DFT results

TaN (tantalum nitride) in P-6m2, #187, S at a vacancy trap on the Ta sublattice, nearest neighbors of S: 2 N; DFT-r2SCAN; lowest of the three local vibrational mode energies of S (host atoms fixed) 31 meV; S vibrational energy ħω (middle of three modes, frozen host lattice) 32 meV; energy of the highest of the three local vibrational modes of S in a frozen host lattice 36 meV
TaSi2 (tantalum disilicide) in P6222, #180, sulfur interstitial migration, stable site: S on an Si site with the Si kicked out, topmost saddle for [001] hopping, S surrounded by 4 Si and 4 Ta, host Si pushed off-site; DFT-r2SCAN; lowest of the three local vibrational mode energies of S (host atoms fixed) 25 meV; S vibrational energy ħω (middle of three modes, frozen host lattice) 37 meV; energy of the highest of the three local vibrational modes of S in a frozen host lattice 38 meV